bare p(2×2) buckled-dimer (100) surface of silicon modified by adding 1.7 chlorine atoms per square nanometer, recoil ejection of Cl from the surface, outward normal impulse on an outermost chlorine atom bound to 1 surface silicon atom, 1.18 nm² simulation cell at 0 K | r2SCAN meta-GGA (remark: Bader's method divides the host's own bonds unreliably) | average net atomic charge (Bader) per Si atom bonded to it before the recoil is applied: 0.75 e